Computed values

AlBN2 (P-4m2, #115), (001) biaxial strain, ε = +2%; PBEsol (remark: doubtful: two programs disagree under PBEsol); c-axis lattice thermal conductivity at room temperature: 63.68 W/(m·K)
Hg2Zn3SSe4 (R3m, #160); PBEsol (remark: doubtful); c-axis lattice thermal conductivity at room temperature: 0.905 W/(m·K)
Be3Zn3S4Te2 (P3m1); r²SCAN (remark: doubtful); c-axis lattice thermal conductivity at room temperature: 9.286 W/(m·K)
GeSi5 (I-4m2), at 2 GPa; r²SCAN (remark: doubtful: two programs disagree under PBEsol); c-axis lattice thermal conductivity at room temperature: 59.59 W/(m·K)